LiInSnCl6 (P-31c, No. 163) by r2SCAN+rVV10 => volume 25 Å³ per atom